Simulation summary

compound  functional  remark  result
Pm-3m LaSn3(100) on Fm-3m KBr(100)  r2SCAN+rVV10 with HSE06 band edges  this method failed a lab check: a barrier's change between two metals on one substrate  n-type Schottky barrier 1.07 eV; p-type Schottky barrier 4.45 eV
Nb deposited on ZnS(001)  r2SCAN with HSE06 band edges  this method failed a lab check: a barrier's change between two contacts on one III–V crystal; this method failed a lab check: a barrier's change between two nitrides or other such compounds on Si or Ge  n-type Schottky barrier 1.16 eV; p-type Schottky barrier 2.20 eV
a-Zr0.6Si0.4O2/4H-SiC gate stack  r2SCAN with hybrid band edges  a learned potential made the glass; this method failed a lab check: barrier for electrons  ΔEc (barrier for electrons) 1.02 eV
Pt deposited on GaSb(110)  r2SCAN with HSE06 band edges  this method failed a lab check: a barrier's change between two contacts on one III–V crystal; this method failed a lab check: a barrier's change between two nitrides or other such compounds on Si or Ge  n-type Schottky barrier 0.409 eV; p-type Schottky barrier 0.128 eV
Im-3m W(110)/P-3m1 Pr2O2S(0001) Schottky contact  r2SCAN+rVV10 with HSE06 band edges  this method failed a lab check: a barrier's change between two metals on one substrate; 4f levels left out  n-type Schottky barrier 0.909 eV; p-type Schottky barrier 2.97 eV
Fm-3m Ag(100)/Fd-3m ZnAl2O4(100) Schottky contact, lattice match 3  r2SCAN+rVV10 with HSE06 band edges  this method failed a lab check: a barrier's change between two metals on one substrate  n-type Schottky barrier 2.82 eV; p-type Schottky barrier 3.22 eV
P6/mmm YSi2(10-10)/Fm-3m CaS(100) Schottky contact, lattice match 2  r2SCAN+rVV10 with HSE06 band edges  this method failed a lab check: a barrier's change between two metals on one substrate  n-type Schottky barrier 1.51 eV; p-type Schottky barrier 1.89 eV
1L-Sb2Te3/Ag(110)  r2SCAN+rVV10 with HSE06 band edges  this method failed a lab check: a barrier's change between two contacts, against spectra  n-type Schottky barrier -0.310 eV; p-type Schottky barrier 1.04 eV
monolayer PtSe2 on Td-WTe2  r2SCAN+rVV10 with HSE06 band edges  this method failed a lab check: a barrier's change between two contacts, against spectra  n-type Schottky barrier 0.758 eV; p-type Schottky barrier 0.984 eV
Fm-3m Au(111)/Fm-3m HgF2(111) Schottky contact  r2SCAN+rVV10 with HSE06 band edges  this method failed a lab check: a barrier's change between two metals on one substrate  n-type Schottky barrier 0.0642 eV; p-type Schottky barrier 2.42 eV
P4_2/mnm TaO2(110)/Fd-3m Ge(100) Schottky contact  r2SCAN+rVV10 with HSE06 band edges  this method failed a lab check: a barrier's change between two metals on one substrate  n-type Schottky barrier 0.888 eV; p-type Schottky barrier -0.217 eV
Ho deposited on In2AsP(110)  r2SCAN with HSE06 band edges  this method failed a lab check: a barrier's change between two contacts on one III–V crystal; this method failed a lab check: a barrier's change between two nitrides or other such compounds on Si or Ge; 4f levels left out  n-type Schottky barrier -0.248 eV; p-type Schottky barrier 0.998 eV
Fm-3m Pt(110) on Fm-3m Tl2PtCl6(110)  r2SCAN+rVV10 with HSE06 band edges  this method failed a lab check: a barrier's change between two metals on one substrate  n-type Schottky barrier 0.624 eV; p-type Schottky barrier 1.94 eV
P2_1/m MoTe2(001)/P6_3mc AlN(0001)A Schottky contact  r2SCAN+rVV10 with HSE06 band edges  this method failed a lab check: a barrier's change between two metals on one substrate  n-type Schottky barrier 2.15 eV; p-type Schottky barrier 3.49 eV
C2/m CuAl(001)/Fm-3m RbBr(110) Schottky contact  r2SCAN+rVV10 with HSE06 band edges  this method failed a lab check: a barrier's change between two metals on one substrate  n-type Schottky barrier 1.82 eV; p-type Schottky barrier 3.54 eV
P6_3/mmc Ti(10-11)/Pm-3m BaSnO3(110) Schottky contact, lattice match 3  r2SCAN+rVV10 with HSE06 band edges  this method failed a lab check: a barrier's change between two metals on one substrate  n-type Schottky barrier -0.916 eV; p-type Schottky barrier 3.50 eV
Pnma NiSi(001)/I4_1/a CaWO4(001) Schottky contact  r2SCAN+rVV10 with HSE06 band edges  this method failed a lab check: a barrier's change between two metals on one substrate  n-type Schottky barrier 0.856 eV; p-type Schottky barrier 4.72 eV
Fm-3m Au(111)/I-4 ZnGa2S4(100) Schottky contact  r2SCAN+rVV10 with HSE06 band edges  this method failed a lab check: a barrier's change between two metals on one substrate  n-type Schottky barrier 1.88 eV; p-type Schottky barrier 1.70 eV
Fm-3m Pt(100)/Fm-3m RbI(100) Schottky contact  r2SCAN+rVV10 with HSE06 band edges  this method failed a lab check: a barrier's change between two metals on one substrate  n-type Schottky barrier 1.76 eV; p-type Schottky barrier 2.85 eV
MoSi2 deposited on InAs(001)  r2SCAN with HSE06 band edges  this method failed a lab check: a barrier's change between two contacts on one III–V crystal; this method failed a lab check: a barrier's change between two nitrides or other such compounds on Si or Ge  n-type Schottky barrier -0.262 eV; p-type Schottky barrier 0.512 eV
monolayer GaTe on Sc(0001)  r2SCAN+rVV10 with HSE06 band edges  the sheet didn't stay whole; this method failed a lab check: a barrier's change between two contacts, against spectra  n-type Schottky barrier 0.886 eV; p-type Schottky barrier 1.24 eV
Pt(001) on top of ThO2(111) (fluorite structure)  r2SCAN+rVV10 with HSE06 band edges  -  n-type Schottky barrier 3.18 eV
1L-PtSe2/ZrSiSe  r2SCAN+rVV10 with HSE06 band edges  this method failed a lab check: a barrier's change between two contacts, against spectra  n-type Schottky barrier 0.921 eV; p-type Schottky barrier 0.821 eV
C2/m NbSb2(001)/P6_3mc AlN(10-10) Schottky contact, lattice match 2  r2SCAN+rVV10 with HSE06 band edges  this method failed a lab check: a barrier's change between two metals on one substrate  n-type Schottky barrier 2.32 eV; p-type Schottky barrier 3.32 eV
1L-MoSSe (S side down)/TaS2  r2SCAN+rVV10 with HSE06 band edges  this method failed a lab check: a barrier's change between two contacts, against spectra  n-type Schottky barrier 1.51 eV; p-type Schottky barrier 0.433 eV
P4/mbm Mo3B2(201)/Fd-3m C(110) Schottky contact  r2SCAN+rVV10 with HSE06 band edges  this method failed a lab check: a barrier's change between two metals on one substrate  n-type Schottky barrier 4.28 eV; p-type Schottky barrier 1.03 eV
P4/mmm TiAlN2(001) [rock salt (100)]/Pm-3m KMgF3(100) Schottky contact  r2SCAN+rVV10 with HSE06 band edges  this method failed a lab check: a barrier's change between two metals on one substrate  n-type Schottky barrier 1.57 eV; p-type Schottky barrier 8.23 eV
I4_1md TaP(001)/Pm-3m BaSnO3(110) Schottky contact, lattice match 3  r2SCAN+rVV10 with HSE06 band edges  this method failed a lab check: a barrier's change between two metals on one substrate  n-type Schottky barrier -0.949 eV; p-type Schottky barrier 3.53 eV
Pbcn FeAl3Si2(001)/I4/mmm Ba2PbO4(001) Schottky contact  r2SCAN+rVV10 with HSE06 band edges  this method failed a lab check: a barrier's change between two metals on one substrate  n-type Schottky barrier -0.159 eV; p-type Schottky barrier 2.57 eV
Fm-3m Pt(100)/Pm-3m UO3(100) Schottky contact  r2SCAN+rVV10 with HSE06 band edges  this method failed a lab check: a barrier's change between two metals on one substrate  n-type Schottky barrier 0.347 eV; p-type Schottky barrier 1.99 eV
Pm-3m VRh3(100)/P4_2/nmc ZrO2(001) Schottky contact  r2SCAN+rVV10 with HSE06 band edges  this method failed a lab check: a barrier's change between two metals on one substrate  n-type Schottky barrier 1.70 eV; p-type Schottky barrier 3.99 eV
Fm-3m Pd(110)/F-43m BAs(110) Schottky contact  r2SCAN+rVV10 with HSE06 band edges  this method failed a lab check: a barrier's change between two metals on one substrate  n-type Schottky barrier 1.45 eV; p-type Schottky barrier 0.306 eV